Computed values

An O atom (bonded to 1 In, 1 Ga and 1 Zn; 2.88 Å from the defect) at an O vacancy (charge 0; the missing O was bonded to 1 In, 1 Ga and 2 Zn; nearest metals Zn at 1.7 Å, Ga at 1.8 Å, Zn at 2.3 Å, In at 2.4 Å and Zn at 2.9 Å) in a-InGaZnO₄ (cooling rate 3 K/ps) was studied in HSE06 on r²SCAN geometries (remark: such values missed their lab check; a learned potential made the glass; the sign means little, as η is near 1), where its NQCC C_Q for ¹⁷O equals 4.77 MHz.